First-principles data

## tetragonal Ga2 N1 P1 (space group #115)
PET-MAD-S 1.6 (machine-learned potential) results
mixing enthalpy with respect to F-43m GaP and F-43m GaN: 247.0 meV per atom